PET-OMat-S (machine-learned potential) predicts that SiSn (space group Cm) has a formation energy of 0.1 eV/atom.